r2SCAN+rVV10 gives Ba4SnAs4 in P42/nmc an incompressibility of 40 GPa.
r2SCAN+rVV10 gives CsKAgSb in P21/m an incompressibility of 20 GPa.
r2SCAN gives MgZrPt2 in Fm-3m an incompressibility of 162 GPa.
r2SCAN gives Fe3Ir2 in C2/m an incompressibility of 223 GPa.
r2SCAN+rVV10 predicts that ordered Ba2SiTe2.5Se1.5 in P1 has an incompressibility of 29 GPa.
r2SCAN gives Y3Mg2Au3In in Amm2 an incompressibility of 82 GPa.
r2SCAN gives AgIO4 in I41/a an incompressibility of 52 GPa.
r2SCAN predicts that Sc4Pd3In in R-3m has an incompressibility of 107 GPa.
r2SCAN gives Sc4Fe3Ga16 in P4/mmm an incompressibility of 94 GPa.
r2SCAN+U gives ZnNiAlO4 in C2/c an incompressibility of 199 GPa.
r2SCAN+rVV10 gives Bi2OS2 in Ibam an incompressibility of 51 GPa.
r2SCAN predicts that Zr2Fe3Al in R-3m has an incompressibility of 130 GPa.